DFT results

According to r²SCAN, the Ho2Au2Sn (100) surface in P42/mnm (outermost layer half a layer of Sn, subsurface 2 Au) has a Δz of surface Sn (positive away from the slab center) of -0.23 Å.